Task: estimate the r2SCAN result for InMgSb (R3m, #160) ((0001)-plane biaxial strain: -3.6%).
Answer: density of states within about 0.2 eV of the Fermi level 0.305 states/eV per atom, energy relative to the unstrained cell 14.37 meV/atom and mean in-plane stress, positive in tension -2.365 GPa

Task: estimate the WC result for CoNi2Hg (P4/mmm, #123).
Answer: density of states within about 0.2 eV of the Fermi level 1.103 states/eV per atom, mean Fermi velocity 2.493 10⁵ m/s, spin polarisation near the Fermi level -66.27 % and largest spin moment on one atom 1.794 μB